crystal  symmetry  system  theory  remark  surface energy [J/m²]
Mg2CdZnO4  R3m  (11-20) surface, 6.2 Å film  DFT-PBE  -  1.3
trigonal ordered Sc0.5Al0.5N (11-20)  P3m1, #156  5.0 Å film  DFT-r2SCAN  -  1.7
trigonal CoNiCu (11-20)  P3m1, #156  4.9 Å film  RPBE  doubtful: it includes the strain energy of another functional's geometry  2.1
wurtzite ZnS  P63mc  (10-10) surface, 10.0 Å film  PET-OMAD-S (machine-learned potential)  -  0.5